Computed values

crystal & space group & system & functional & remark & principal fluorine-19 hyperfine coupling closest to zero [MHz] & principal value of A(¹⁹F) with the second-largest magnitude [MHz] & ¹⁹F hyperfine A-tensor eigenvalue with the largest absolute value [MHz] & core contribution to the ¹⁹F Fermi-contact hyperfine coupling [MHz] \\
\hline
θ-aluminum(III) oxide & C2/m & (F$_{O}$–Ga$_{Al}$) defect complex, charge 0, spin 1/2, on the Al site with 4 O at a mean 1.77 Å and the O site with 3 Al at a mean 1.83 Å, about Cs symmetry, nucleus: F with 2 Al at 1.85 Å, part of the defect, 2.21 Å from the atom with the most spin & HSE06 & this charge is never the stable one; in a test radical the isotropic part was over 25% off the all-electron value & 1372 & 1373 & 1703 & -48.1 \\